Calculated properties

GGA-PBEsol gives L12 Pd3Au (space group Pm-3m) a wavenumber of the lowest-lying optical phonon at the Brillouin zone centre (negative if imaginary) of 129.2 cm^-1.

HSE03 predicts that CaLiBi (space group P4/nmm) has a calculated Eg of 1.15 eV.

optB88-vdW predicts that K2SrSb2O7 (space group I4/mmm) has a calculated Eg of 0.00 eV.

LAK predicts that PtRh3Al4 (space group Im-3m) (on the lattice of PtNi3Al4) has a density of states within about 0.2 eV of the Fermi energy of 0.448 states/eV per atom.

DD-RSH-CAM predicts that C10H5FN2 (space group P-1) has a calculated Eg of 4.51 eV.

PBE0 gives GaAlS3 (space group Cmc21) ((010)-plane biaxial strain: -2.25%, cell clamped out of plane) a calculated Eg of 4.37 eV.

PET-OMAD-S (machine-learned potential) gives Cu2GeS3 (space group Imm2) ((100)-plane biaxial strain: +1.5%) a volume per atom of 18.2 Å³/atom.

mTASK predicts that CTe2 (space group P42/mnm) has a calculated Eg^dir of 2.136 eV.

GGA-PBEsol predicts that BeP2 (space group P21/c) (+1% biaxial strain in the (010) plane, other dimensions held) has a calculated Eg^dir of 1.019 eV.

WC predicts that Cs2NaCoC6N6 (space group Fm-3m) (remark: doubtful) has an electron effective mass m* of 6.34 mₑ.

MACE-MPA-0 (machine-learned potential) predicts that PdPtNi2Si4 (space group P1) (P1 order with 67% unlike pairs) has a formation enthalpy of -0.56 eV per atom.

GGA-PBEsol predicts that Ca2Si3O8 (space group C2/m) has a formation enthalpy of -2.98 eV per atom.

PET-OMat-S (machine-learned potential) predicts that Ce4Pt3Au (space group Pmm2) has a wavenumber of the lowest-lying optical phonon at the Brillouin zone centre (negative if imaginary) of 35.65 cm^-1.

MS-B86bl gives Y3Ni2MnAl3 (space group P-62m) ((0001)-plane biaxial strain: -2.25%) a magnetic moment of 0.36 μB per atom.

r2SCAN+D3(BJ) gives Zr2TaS5Te (space group Cm) ((001)-plane biaxial strain: +0.5%) an a of 18.86 angstrom, a lattice parameter b of 3.606 angstrom, a c lattice constant of 6.197 angstrom, a D_calc of 5.133 g/cm3, a mean nearest-neighbor separation of 2.543 angstrom and a minimum first-shell distance around Te of 2.884 angstrom.

r²SCAN predicts that In3AlNAs3 (space group P3m1) ((0001)-plane biaxial strain: +2.4%) has a calculated Eg of 0.00 eV.